[RPBE//rev-vdW-DF2] reaction Rh(EtCp)(chd)(g) + 13/2 N2H4(g) → Rh(s) + 13 HCN(g) + 15 H2(g), chd: 1,3-cyclohexadiene (remark: this method missed its lab check, putting depositions too far uphill): ΔE_elec of reaction = 13.07 eV, ΔrG at 200 °C, pi = 1 bar for every gas = -4.92 eV, ΔrG at 300 °C, pi = 1 bar for every gas = -7.81 eV, ΔrG at 400 °C, pi = 1 bar for every gas = -10.74 eV
[PBE0-D3(BJ)/SMD//B3LYP-D4 with 12 explicit outer waters] aqueous equilibrium [TiO(OH)4]²⁻ + Cl⁻ + H⁺ ⇌ [TiO2Cl(OH)]²⁻ + 2 H2O (remark: not checked against measurements, and ωB97M-V/SMD's mean absolute error on binding constants is 1.8 log units): log_10 K (25 °C) = 2.5
[HSE06 on r2SCAN geometries] amorphous ternary oxide containing indium and gallium in a mole ratio of 3 to 1, O atom (bonded to 3 In and 1 Ga; 2.71 Å from the defect) at an O vacancy holding two H (charge +2; as one H on metal and a hydroxyl; the missing O was bonded to 1 In and 2 Ga; nearest metals Ga at 1.7 Å, Ga at 2.2 Å, In at 2.4 Å, In at 3.2 Å and Ga at 3.4 Å) (remark: such values missed their lab check; a learned potential made the glass; includes a lasting rearrangement of the glass): nuclear quadrupole coupling constant C_Q of ¹⁷O = 2.13 MHz
[HSE] 4H-SiC in P63mc, interstitial Ag, net spin 0 μB at charge +1 and 1 μB at charge 0 (remark: one charge is never the lowest (negative U)): mass-weighted atomic displacement between the relaxed +1 and 0 charge states = 8.51 amu^½ Å, maximum atomic displacement between charge states +1 and 0 = 0.78 Å
[r2SCAN+rVV10//rev-vdW-DF2] reaction Al(CH3CH(CH2)CH3)3(g) + Ir(CH2CHCH2)3(g) → IrAl(s) + 7 CH3CCH(g) + 7 H2(g) (remark: this method missed its lab check, putting depositions too far uphill): ΔE_elec of reaction = 14.53 eV, ΔrG at 200 °C, pi = 1 bar for every gas = 4.06 eV, ΔrG at 300 °C, pi = 1 bar for every gas = 2.28 eV, ΔrG at 400 °C, pi = 1 bar for every gas = 0.49 eV
[transition-state theory on HSE06-D3(BJ)//r2SCAN+rVV10] amorphous Si₃N₄ surface with 4.3 NH₂ nm⁻² and 4.3 NH nm⁻², bis(ethylbenzene)molybdenum adsorbed on a full inhibitor layer of acetylacetone (enol) (bound by Hacac + NH2* → C5H7O2* + NH3; 3.4 per nm²), 1.16 nm² supercell (remark: not checked against measurements; one patch of a glass that a learned potential made; the slab has a lower form; with estimated vibrations): activation energy for molecular desorption from the Arrhenius equation at 250 °C = 0.72 eV, base-10 logarithm of the rate constant for desorption of the intact molecule in s⁻¹ at 150 °C = 9.8, base-10 logarithm of the rate constant for desorption of the intact molecule in s⁻¹ at 250 °C = 11.5, base-10 logarithm of the rate constant for desorption of the intact molecule in s⁻¹ at 350 °C = 12.6
[CCSD(T)//PBE0-D3(BJ)] the gas-phase reaction Zn(C2H5)(hfac) → ZnH(hfac) + C2H4, hfac: hexafluoroacetylacetonate (remark: the same calculation in ωB97M-V missed its lab check on main-group barriers): transition-state enthalpy relative to reactants at 298 K, one step = 193.9 kJ/mol
[r2SCAN ΔSCF on r2SCAN+rVV10 geometries] uncovered (110) face of molybdenum, C atom (bonded to 3 H and C) of intact adsorbed BuSH, adsorption density 0.89 nm⁻² (remark: its lab check passed, but had no case like this; at best metastable, as a reacted form is lower; the hole is probably overscreened in this small cell): binding energy of the C 1s photoemission line (zero at the Fermi level, calibrated using one measured line) = 285.03 eV
[r2SCAN + a Boltzmann size-effect model] CsCl-type AgZn, (110) single crystal, transport along [001], fully diffuse surface scattering (p = 0) (remark: not checked against measurements; its bulk resistivity comes from a calculation that missed its lab check): 295 K resistivity of a square nanowire, 5 nm × 5 nm cross-section = 18.9 micro-ohm cm, 295 K resistivity of a square nanowire, 10 nm × 10 nm cross-section = 12.2 micro-ohm cm, 295 K resistivity of a square nanowire, 20 nm × 20 nm cross-section = 8.70 micro-ohm cm
[r²SCAN] orthorhombic B1 C3 Lu3 in Cmcm, r2SCAN-optimized geometry with lattice parameters a < b < c: ballistic-limit conductance per cross-sectional area, current crossing the (001) plane = 0.122 ×10¹⁵ S/m², ballistic-limit conductance per cross-sectional area, current crossing the (100) plane = 0.128 ×10¹⁵ S/m², ballistic-limit conductance per cross-sectional area, current crossing the (010) plane = 0.131 ×10¹⁵ S/m², ballistic-limit conductance per cross-sectional area, current crossing the (110) plane = 0.139 ×10¹⁵ S/m², ballistic-limit conductance per cross-sectional area, current crossing the (101) plane = 0.131 ×10¹⁵ S/m², ballistic-limit conductance per cross-sectional area, current crossing the (011) plane = 0.134 ×10¹⁵ S/m²
[r²SCAN] monoclinic ZrO₂, Te dopant on an O site (Te_O), 3-fold Zr-coordinated O site, mean distance 2.09 Å, total magnetic moment 0 μB for q = +2 and 1 μB for q = +1, metastable configuration for q = +1 (remark: it has rearranged away from the named sites; one charge is never the lowest (negative U); such barriers missed their lab check, and real ones can be far lower): Marcus barrier for electron capture in charge state +2 = 0.00 eV
[PBEsol ΔSCF on r2SCAN+rVV10 geometries] clean MgO(100) slab, F atom (bonded to W, and to Mg of the surface; one of 4 alike) of intact adsorbed WF6, adsorption density 0.71 nm⁻² (remark: its lab check passed, but had no case like this; a bond of the surface opens; less sure, as electrons probably drifted into a level that the hole pulls down): F 1s XPS binding energy referred to the vacuum level of the surface before adsorption and calibrated to a single measured peak = 690.47 eV